cubic diamond (carbon), Au_C center, charge +2, spin 1/2, about C3v symmetry, nucleus: C with 4 C at 1.52 to 1.54 Å, 5.46 Å from the atom with the most spin, mean of 3 alike / PBEsol on HSE06 geometries / isotropic ¹³C hyperfine coupling a 8.10 MHz / axial ¹³C hyperfine coupling b (A∥ = a + 2b) 1.40 MHz / net spin on the atom (in its Voronoi cell) 0.010 electrons
4H-carborundum, Au_Si center, 4H polytype, charge 0, spin 3/2, on the hexagonal site of Si, about C3v symmetry, nucleus: C with 3 Si at 1.85 to 1.86 Å and 1 Au at 2.12 Å, 2.12 Å from the atom with the most spin, mean of 3 alike / HSE / isotropic ¹³C hyperfine coupling a 12.0 MHz / axial ¹³C hyperfine coupling b (A∥ = a + 2b) 10.9 MHz / net spin on the atom (in its Voronoi cell) 0.401 electrons / net s spin on the atom (in its PAW sphere) 0.012 electrons / net p spin on the atom (in its PAW sphere) 0.213 electrons